Calculated properties

D019 WIr3 (space group P63/mmc), Sb substituting for W, 16.7% Sb
functional: optB86b-vdW
N(E) within ~0.4 eV of E_F: 0.558 states/eV per atom